Simulation summary

We ran DFT (LDA) on ordered GaP₀.₃₇₅As₀.₆₂₅ (P2) and found that its calculated largest spacing between adjacent energy levels near the Fermi level is 0.763 eV and its calculated gap between the highest occupied and lowest unoccupied levels is 0.763 eV.
We ran DFT-HSE06 on Se on the Te site in K₂HgTe₂ (Ibam) (1-in-12 replacement) and found that its calculated largest spacing between adjacent energy levels near the Fermi level is 1.978 eV and its calculated gap between the highest occupied and lowest unoccupied levels is 1.978 eV.
We ran DD-PBE0 on a neutral Rb antisite on the Ca site in RbCaCl₃ (R3c) (cell size N_atoms = 40) and found that its calculated largest spacing between adjacent energy levels near the Fermi level is 6.822 eV, its total spin magnetic moment of the cell is 1 μB and its largest local spin magnetic moment μ_spin is 0.115 μB.
We ran DD-r2SCANH on W on the Cr site (site 1 of 2) in AgBiCr₂O₈ (I4̄) (1-in-8 replacement) and found that its calculated largest spacing between adjacent energy levels near the Fermi level is 2.610 eV and its calculated gap between the highest occupied and lowest unoccupied levels is 2.610 eV.
We ran DFT-PBEsol on Si₂₀C₁₉Br (P3m1) and found that its calculated largest spacing between adjacent energy levels near the Fermi level is 0.563 eV and its calculated gap between the highest occupied and lowest unoccupied levels is 0.000 eV.
We ran r2SCANh on a neutral H vacancy in NaCaIrH₆ (F4̄3m) (cell size N_atoms = 72) (remark: doubtful) and found that its calculated largest spacing between adjacent energy levels near the Fermi level is 1.813 eV.
We ran r2SCAN0 on I on the S site (site 2 of 2) in K₂CdSnS₄ (C2) (I doping level: 25%) (remark: doubtful) and found that its calculated largest spacing between adjacent energy levels near the Fermi level is 1.560 eV. Experiment gives undoped K2CdSnS4 (monoclinic) a band gap of 2.2 eV.
We ran r2SCAN+rVV10 on Cr on the Ge site in CaB₂GeO₆ (R3̄) (1-in-4 replacement) (remark: doubtful) and found that its calculated largest spacing between adjacent energy levels near the Fermi level is 1.475 eV.
We ran DFT-PBEsol on CsCuC₂ (P4₂/mmc) and found that its calculated largest spacing between adjacent energy levels near the Fermi level is 1.573 eV and its calculated gap between the highest occupied and lowest unoccupied levels is 1.573 eV.
We ran DD-r2SCANH on ecandrewsite (ZnTiO₃) and found that its calculated largest spacing between adjacent energy levels near the Fermi level is 5.244 eV and its calculated gap between the highest occupied and lowest unoccupied levels is 5.244 eV. Experiment gives it a band gap of 3.06 eV.
When a neutral Al-on-In antisite in In2Al2P3As (Cmm2) (32-atom cell) is calculated with DFT (LDA), the calculated largest spacing between adjacent energy levels near the Fermi level is 1.168 eV and the calculated gap between the highest occupied and lowest unoccupied levels is 1.168 eV.
We ran DFT-HSE06 on a neutral Te vacancy (site 1 of 5) in Sn2Ge5Se2Te5 (Cm) (42-atom cell) and found that its calculated largest spacing between adjacent energy levels near the Fermi level is 0.799 eV and its calculated gap between the highest occupied and lowest unoccupied levels is 0.799 eV.
When a neutral Se vacancy (next to 3 Cd and 1 Hg) in Cd5HgS3Se3 (P3m1) (48-atom cell) is calculated with DFT-HSE06, the calculated largest spacing between adjacent energy levels near the Fermi level is 1.236 eV and the calculated gap between the highest occupied and lowest unoccupied levels is 1.236 eV.
When a neutral Ba vacancy in Ba₂AuInO₄ (P4/mmm) (cell size N_atoms = 32) is calculated with DFT-HSE06, the calculated largest spacing between adjacent energy levels near the Fermi level is 2.501 eV, the calculated gap between the highest occupied and lowest unoccupied levels is 0.061 eV, the total spin magnetic moment of the cell is 2 μB and the largest local spin magnetic moment μ_spin is 0.190 μB.
We ran DFT-HSE06 on KMgTlSiTe₄ (I222) and found that its calculated largest spacing between adjacent energy levels near the Fermi level is 2.291 eV and its calculated gap between the highest occupied and lowest unoccupied levels is 2.291 eV.
We ran MS-PBEl on Ge on the Al site in ordered AlP₀.₇₅As₀.₂₅ (I4̄2m) (1-in-16 replacement) and found that its calculated largest spacing between adjacent energy levels near the Fermi level is 1.565 eV and its calculated gap between the highest occupied and lowest unoccupied levels is 0.000 eV.